{"formula": "Mo2MnFe5B2", "sg": "P4/mbm", "xc": "DFT-r2SCAN", "mean Bader charge on molybdenum atoms [e]": 0.64, "mean Bader charge on manganese atoms [e]": 0.25, "mean Bader charge on iron atoms [e]": 0.00, "mean Bader charge on boron atoms [e]": -0.76}
{"formula": "Ca1 Ga1 Mn1 O5 Sr1", "sg": "No. 5", "xc": "DFT-HSE06", "computed electronic band gap [eV]": 2.8}
{"formula": "Rb2AgCuBr4Cl2", "sg": "I4/mmm", "xc": "r2SCAN+U+rVV10", "occupation n_4p per Rb atom": 6.0, "Rb 4p-band center vs. E_F (occupied states) [eV]": -9.76, "occupation n_4d per Ag atom": 9.6, "Ag 4d-band center vs. E_F (occupied states) [eV]": -3.77, "occupation n_3d per Cu atom": 9.6, "Cu 3d-band center vs. E_F (occupied states) [eV]": -3.32}
{"formula": "Ga12 Pd1 Y3", "sg": "No. 123", "xc": "DFT-r2SCAN", "ρλ product along the least favorable axis [×10⁻¹⁶ Ω m²]": 24.2}
{"formula": "Ce2 La1 Na3 Se6", "sg": "No. 12", "xc": "r2SCAN+rVV10", "magnetization M [μB per atom]": 0.0}
{"formula": "Na8 P4 Sn1", "sg": "No. 227", "xc": "r2SCAN + SOC", "valence-band spin splitting Δ_v [meV]": 0.00, "spin-splitting parameter α of the valence band [eV Å]": 0.00, "spin splitting Δ_CB [meV]": 0.00, "k-linear conduction-band spin-splitting coefficient [eV Å]": 0.00}
{"formula": "Ga3 Pt1 Sr3", "sg": "No. 12", "xc": "DFT-r2SCAN", "elastic stiffness constant C46 [GPa]": 6.8}
{"formula": "Ra4Mn3AmO12", "sg": "R-3m", "xc": "r2SCAN+U", "computed electronic band gap [eV]": 1.2}
{"formula": "Cl6 Na1 Np1 Tl1", "sg": "No. 163", "xc": "r2SCAN+U", "⟨V_Bader⟩(Na) [Å^3]": 9.3, "⟨V_Bader⟩(Tl) [Å^3]": 34.1, "⟨V_Bader⟩(Np) [Å^3]": 18.4, "⟨V_Bader⟩(Cl) [Å^3]": 36.3}
{"formula": "F2 O4 Rb5 V1", "sg": "No. 38", "xc": "r2SCAN + SOC", "r2SCAN+SOC band gap [eV]": 4.23}
{"formula": "Ca2 O6 W1 Zr1", "sg": "No. 14", "xc": "r2SCAN+U", "formation energy relative to the convex hull [meV per atom]": 57, "density [g/cm^3]": 5.99}
{"formula": "YbPuGe2O7", "sg": "C2", "xc": "DFT-HSE06", "computed minimum direct band gap [eV]": 1.80}
{"formula": "Cu1 Pt4 Sn1", "sg": "No. 12", "xc": "DFT-r2SCAN", "elastic stiffness constant C46 [GPa]": -14.9}
{"formula": "At2 Cl3 Rb6", "sg": "No. 12", "xc": "r2SCAN+rVV10", "⟨V_Bader⟩(Rb) [Å^3]": 33.7, "⟨V_Bader⟩(At) [Å^3]": 69.6, "⟨V_Bader⟩(Cl) [Å^3]": 42.9}
{"formula": "Cu3 Sc1 Y1", "sg": "No. 63", "xc": "DFT-r2SCAN", "yttrium 4d density of states at the Fermi energy per eV per yttrium atom": 0.88, "scandium 3d density of states at the Fermi energy per eV per scandium atom": 1.23, "copper 3d density of states at the Fermi energy per eV per copper atom": 0.074}
{"formula": "As2 Bi1 Se1 Y4", "sg": "No. 10", "xc": "r2SCAN+rVV10", "ρλ product along the least favorable axis [×10⁻¹⁶ Ω m²]": 29.2}
{"formula": "Br5 Tl2 V1", "sg": "No. 63", "xc": "r2SCAN+U+rVV10", "computed minimum direct band gap [eV]": 1.33, "computed electronic band gap E_g with SOC included [eV]": 1.27}
{"formula": "Br8 Cd2 Tc1", "sg": "No. 12", "xc": "r2SCAN+rVV10", "nearest-neighbour Tc–Br distance [Å]": 2.52, "nearest-neighbour Cd–Br distance [Å]": 2.66}
{"formula": "Cu1 F11 Rh2", "sg": "No. 45", "xc": "DFT-HSE06", "computed minimum direct band gap [eV]": 0.56}
{"formula": "vulcanite CuTe", "sg": "No. 59", "xc": "r2SCAN+rVV10", "remark": "metallic, and in good metals electrons carry most of the heat", "κ_e at 300 K (Wiedemann–Franz, PBEsol+SOC) [W/(m K)]": 23, "bulk-to-shear modulus ratio": 1.81, "longitudinal wave speed c_L [km/s]": 2.69, "sound velocity v_T (shear mode) [km/s]": 1.52, "average acoustic velocity [km/s]": 1.69, "θ_Debye [K]": 178, "lower limit of lattice thermal conductivity [W/(m K)]": 0.40}
{"formula": "Mg1 Zr2", "sg": "No. 12", "xc": "DFT-r2SCAN", "incompressibility [GPa]": 73}
{"formula": "As3 Ga1 La2 Pd4", "sg": "No. 115", "xc": "DFT-r2SCAN", "g(E_F) [per eV per atom]": 0.42}
{"formula": "Ir5 Rh1 V2", "sg": "No. 38", "xc": "DFT-r2SCAN", "g(E_F) [per eV per atom]": 0.38}
{"formula": "Ca6IrTe2", "sg": "P-62m", "xc": "r2SCAN+rVV10", "real dielectric function ε_1(633 nm)": 1.3, "imaginary relative permittivity (2nk) at 633 nm": 9.0}
{"formula": "F8 In1 Mg2 Na1", "sg": "No. 65", "xc": "DFT-r2SCAN", "hole effective mass along b [m_0]": 8.6, "hole eff. mass (a direction) [m_0]": 23}
{"formula": "Ag1 As1 Na2 Se4", "sg": "No. 82", "xc": "DFT-HSE06", "computed electronic band gap [eV]": 1.4}
{"formula": "AuVTe4", "sg": "P2/m", "xc": "r2SCAN+rVV10", "plasma energy [eV]": 1.16, "rms electron group velocity at E_F [×10⁵ m/s]": 2.67, "interconnect figure of merit ρλ [×10⁻¹⁶ Ω m²]": 118, "ħω_p,min [eV]": 0.53, "maximum Drude plasma frequency [eV]": 1.46, "electrical resistivity times electron mean free path (ρ·λ) for transport along the best axis [×10⁻¹⁶ Ω m²]": 74.7}
{"formula": "Au1 Ba1 Ca1 N1", "sg": "No. 63", "xc": "DFT-r2SCAN", "nearest-neighbour Ca–N distance [Å]": 2.44, "nearest-neighbour Ba–N distance [Å]": 2.71, "shortest Au–Au distance [Å]": 2.99}
{"formula": "La2MgRh3Ge4", "sg": "P-4m2", "xc": "DFT-r2SCAN", "remark": "metallic, and in good metals electrons carry most of the heat", "bulk-to-shear modulus ratio": 2.87, "longitudinal wave speed c_L [km/s]": 4.68, "sound velocity v_T (shear mode) [km/s]": 2.28, "average acoustic velocity [km/s]": 2.56, "θ_Debye [K]": 284, "lower limit of lattice thermal conductivity [W/(m K)]": 0.71}
{"formula": "Co5Pt2", "sg": "C2/m", "xc": "DFT-r2SCAN", "μ_0M [T]": 1.40, "P(E_F) [%]": -66}
{"formula": "BaSrCa2Au", "sg": "P4/mmm", "xc": "DFT-r2SCAN", "interband part of Im ε(ω) at a photon energy of 0.5 eV": 39, "interband part of Im ε(ω) at a photon energy of 0.75 eV": 25, "interband part of Im ε(ω) at a photon energy of 1 eV": 24, "interband part of Im ε(ω) at a photon energy of 1.25 eV": 21, "interband part of Im ε(ω) at a photon energy of 1.5 eV": 14, "interband part of Im ε(ω) at a photon energy of 2 eV": 7.5}
{"formula": "La5 Rh1", "sg": "No. 12", "xc": "DFT-r2SCAN", "volume per atom [Å³ per atom]": 34}